Calculated properties

According to r2SCAN, the barium magnesium rhenium nitride Ba$_{2}$MgReN$_{4}$ in P2$_{1}$/m has an interband part of Im ε(ω) at a photon energy of 0.5 eV of 9.4, an interband part of Im ε(ω) at a photon energy of 0.75 eV of 5.2, an interband part of Im ε(ω) at a photon energy of 1 eV of 4.0, an interband part of Im ε(ω) at a photon energy of 1.25 eV of 2.8, an interband part of Im ε(ω) at a photon energy of 1.5 eV of 1.9 and an interband part of Im ε(ω) at a photon energy of 2 eV of 1.1. At the r2SCAN+U level, NiMn2V3(PO4)6 in R3 shows a zz component of the Ni electric-field-gradient tensor in its principal axis system of 0.54 ×10²¹ V/m², a quadrupole asymmetry parameter for nickel of 0.00, a Ni quadrupolar coupling magnitude of 2.12 MHz and a highest NQR transition frequency for Ni of 1.06 MHz. At the r2SCAN level, the cesium rubidium fluoride Cs$_{2}$Rb$_{3}$F$_{6}$ in C2/m shows a F 2p PDOS at E$_{F}$ (states/eV/F atom) of 1.70. At the r2SCAN+rVV10 level, the potassium uranium titanium telluride K$_{2}$UTiTe$_{4}$ in P2/m shows a density-of-states mass of conduction electrons of 1.1 mₑ, an electron effective density of states (Nc) at 300 K of 2.8e+19 per cm³, an energy distance to the next-lowest conduction band with the same spin orientation of 0.46 eV, an exchange splitting between the conduction band minima of the two spin channels of 0.68 eV, a valence-band hole effective mass of 1.7 mₑ and a density of states effective mass of holes of 2.1 mₑ. At the HSE06 level, Ag$_{2}$HgGeTe$_{2}$Se$_{2}$ in Fmm2 shows a theoretical smallest valence-to-conduction band separation at the same k-point of 0.26 eV, a bandgap calculated with spin–orbit coupling (SOC) of 0.16 eV and a theoretical E$_{g}$^dir (with SOC) of 0.16 eV. According to r2SCAN, Sr2ZrIrO6 in Fm-3m has a reflectance at a wavelength of 450 nm of 16 %, a reflectance at a wavelength of 550 nm of 13 %, a reflectance at a wavelength of 633 nm of 11 % and a reflectance at a wavelength of 650 nm of 11 %. At the r2SCAN level, the hafnium zirconium oxide HfZr$_{3}$O$_{8}$ in P1 shows an energy separation ΔE to the next valence band of 0.07 eV. According to r2SCAN, Cu$_{8}$Au$_{4}$In intermetallic in Pmm2 has a N(E$_{F}$) of 0.32 per eV per atom. According to r2SCAN, Y2NiIrAl in Imm2 has an Y 4d orbital occupancy per atom of 2.1, an occupied Y 4d band centre relative to E$_{F}$ of -2.48 eV, a Ni 3d orbital occupancy per atom of 8.9, an occupied Ni 3d band centre relative to E$_{F}$ of -1.94 eV, an Ir 5d orbital occupancy per atom of 8.1 and an occupied Ir 5d band centre relative to E$_{F}$ of -2.86 eV. According to r2SCAN, Cr3RhN in Pm-3m has a zz component of the N electric-field-gradient tensor in its principal axis system of -0.21 ×10²¹ V/m², a quadrupole asymmetry parameter for nitrogen of 0.00, a N quadrupolar coupling magnitude of 0.104 MHz and a highest NQR transition frequency for N of 0.078 MHz. At the r2SCAN+rVV10 level, C$_{6}$H$_{6}$BrFeNO$_{3}$S$_{2}$ in P2$_{1}$/c shows a theoretical band gap of 2.61 eV. According to r2SCAN+U, AgCuVO4 in I-4 has a zz component of the V electric-field-gradient tensor in its principal axis system of -1.54 ×10²¹ V/m², a quadrupole asymmetry parameter for vanadium of 0.00, a V quadrupolar coupling magnitude of 1.94 MHz, a highest NQR transition frequency for V of 0.415 MHz, a zz component of the O electric-field-gradient tensor in its principal axis system of -4.49 ×10²¹ V/m² and a quadrupole asymmetry parameter for oxygen of 0.99. According to r2SCAN+U, NaCuGaF6 in C2/c has a ΔE$_{hull}$ of 10 meV atom⁻¹ and a calculated density of 4.00 g/cm³. At the r2SCAN level, RbH$_{3}$Te in Pnnm shows a m*$_{h}$,a of 0.59 mₑ, a hole mass parallel to the c-axis of 1.5 mₑ and a m$_{h}$* along b of 5.0 mₑ. According to r2SCAN, Y$_{6}$RhAl$_{2}$ intermetallic in P$\bar{6}$2m has a reflectance at a wavelength of 450 nm of 45 %, a reflectance at a wavelength of 550 nm of 44 %, a reflectance at a wavelength of 633 nm of 47 % and a reflectance at a wavelength of 650 nm of 48 %. At the r2SCAN level, TiNbPd$_{6}$ intermetallic in P4/mmm shows a nearest-neighbour spacing d(Pd–Pd) of 2.77 Å, a shortest Ti–Pd distance of 2.77 Å and a shortest Nb–Pd distance of 2.78 Å. At the r2SCAN level, the barium copper scandium selenide BaCuScSe$_{3}$ in Cmcm shows a conduction-band effective mass of 0.71 mₑ. According to r2SCAN, V$_{4}$Mo$_{2}$Ru$_{3}$ intermetallic in P$\bar{3}$m1 has a shortest V–Ru distance of 2.45 Å, a nearest-neighbour spacing d(V–V) of 2.53 Å and a shortest V–Mo distance of 2.62 Å. According to HSE06, monoclinic KIn2UBr8 in P2/m has a theoretical smallest valence-to-conduction band separation at the same k-point of 0.38 eV. According to r2SCAN, BaPt2In5 in Immm has a stiffness coefficient c$_{44}$ of 31.5 GPa, a stiffness coefficient c$_{55}$ of 33.0 GPa and a stiffness coefficient c$_{66}$ of 44.2 GPa. At the r2SCAN+rVV10 level, the cesium lead copper chloride Cs$_{2}$PbCuCl$_{5}$ in Cmc2$_{1}$ shows a zz component of the Pb electric-field-gradient tensor in its principal axis system of -7.39 ×10²¹ V/m², a quadrupole asymmetry parameter for lead of 0.63, a zz component of the Cu electric-field-gradient tensor in its principal axis system of 11.6 ×10²¹ V/m², a quadrupole asymmetry parameter for copper of 0.16, a Cu quadrupolar coupling magnitude of 61.9 MHz and a highest NQR transition frequency for Cu of 31.1 MHz. According to r2SCAN, the potassium indium ruthenium oxide K$_{3}$In$_{3}$RuO$_{8}$ in R$\bar{3}$m has a Ru 4d orbital occupancy per atom of 5.8, a DOS-weighted average of E − E$_{VBM}$ over occupied Ru 4d states of -3.65 eV, an O 2p orbital occupancy per atom of 5.0 and a DOS-weighted average of E − E$_{VBM}$ over occupied O 2p states of -3.59 eV. At the r2SCAN+rVV10 level, the strontium scandium zirconium arsenide Sr$_{3}$Sc$_{2}$ZrAs$_{6}$ in C2/m shows a reflectance at a wavelength of 450 nm of 28 %, a reflectance at a wavelength of 550 nm of 36 %, a reflectance at a wavelength of 633 nm of 36 % and a reflectance at a wavelength of 650 nm of 36 %. According to r2SCAN, the yttrium scandium manganese silicide YScMn$_{2}$Si$_{2}$ in P4mm has a net magnetic moment μ of 0.00 Bohr magnetons per atom. According to r2SCAN, the radium strontium bismuth oxide Ra$_{3}$SrBi$_{2}$O$_{9}$ in P$\bar{3}$m1 has a valence-band hole effective mass within the ab plane of 2.8 mₑ and a hole mass parallel to the c-axis of 3.4 mₑ. According to r2SCAN, Mg$_{3}$CuAu$_{4}$ intermetallic in P4/mmm has a stiffness coefficient c$_{11}$ of 119 GPa, a stiffness coefficient c$_{12}$ of 96.2 GPa, a stiffness coefficient c$_{13}$ of 96.1 GPa, a stiffness coefficient c$_{33}$ of 119 GPa, a stiffness coefficient c$_{44}$ of 59.1 GPa and a stiffness coefficient c$_{66}$ of 61.2 GPa. At the r2SCAN+U shifted to the HSE06 gap level, the thallium strontium uranium bromide Tl$_{2}$SrUBr$_{8}$ in P$\bar{1}$ shows a static refractive index n(0) of 1.85, a high-frequency dielectric constant of 3.43, a 589 nm refractive index of 1.91, a birefringence in the long-wavelength limit of 0.082, an optical anisotropy Δn (589 nm) of 0.102 and an E$_{onset}$ (direct absorption, α = 1/μm) of 2.78 eV. At the r2SCAN level, the lanthanum platinum zinc silicide LaPtZn$_{2}$Si in Imm2 shows a Zn 3d orbital occupancy per atom of 9.9, an occupied Zn 3d band centre relative to E$_{F}$ of -7.42 eV, a Si 3p orbital occupancy per atom of 3.4 and an occupied Si 3p band centre relative to E$_{F}$ of -3.15 eV. According to r2SCAN, the scandium iridium gallium silicide Sc$_{3}$IrGa$_{3}$Si$_{2}$ in P$\bar{6}$2m has a shortest Ga–Si distance of 2.54 Å, a shortest Ir–Ga distance of 2.59 Å and a shortest Sc–Ir distance of 2.74 Å. At the r2SCAN+rVV10 level, K2PbCeBr8 in P2/m shows a Ce 4f orbital occupancy per atom of 1.0, a DOS-weighted average of E − E$_{VBM}$ over occupied Ce 4f states of -1.62 eV, a Br 4p orbital occupancy per atom of 5.4 and a DOS-weighted average of E − E$_{VBM}$ over occupied Br 4p states of -1.74 eV. According to r2SCAN+U, the barium manganese titanium oxide Ba$_{4}$Mn$_{3}$TiO$_{12}$ in R$\bar{3}$m has a mean Bader effective charge Q$_{B}$ of Ba of 1.61 e, a mean Bader effective charge Q$_{B}$ of Mn of 1.95 e, a mean Bader effective charge Q$_{B}$ of Ti of 2.36 e and a mean Bader effective charge Q$_{B}$ of O of -1.22 e. According to r2SCAN, MgFe$_{2}$Pd$_{8}$ intermetallic in C2/m has a Fe 3d orbital occupancy per atom of 6.4, an occupied Fe 3d band centre relative to E$_{F}$ of -3.94 eV, a Pd 4d orbital occupancy per atom of 9.4 and an occupied Pd 4d band centre relative to E$_{F}$ of -2.85 eV.